According to HSE06 hybrid DFT, substitutional Si on an Al site near the amorphous Al2O3/amorphous InGa3Zn2O8 interface (z = 1.2 Å into a-Al2O3 (z = 0 at interface 2), bonding neighbors: 4 O) (remark: one site in one model; shallow levels aren't counted) has a charge state stable throughout the band gap of amorphous InGa3Zn2O8 of 1 e.